Computed values

Task: estimate the HSE06 result for the (001) surface of Ti3MoRh (space group Cmcm) (4.4 Å film) (remark: doubtful: it includes the strain energy of another functional's geometry).
Answer: surface energy γ 2.2 J m-2

Task: estimate the PET-OMat-S (machine-learned potential) result for monoclinic Nb2Te3 (space group P21/m, monoclinic) (remark: doubtful: it relaxed to a cell whose proportions differ from the given one's by over 8%).
Answer: E_f -0.4 eV atom⁻¹

Task: estimate the optB86b-vdW result for cubic Mo7Ni (space group Im-3m, cubic).
Answer: density of states within about 0.4 eV of the Fermi energy 0.911 states/eV per atom

Q: What does HSE06+D3(BJ) give for a sheet of HfZrTaS6 (space group P312) (2 layers)?
A: The E_vac − EF is 5.2 eV.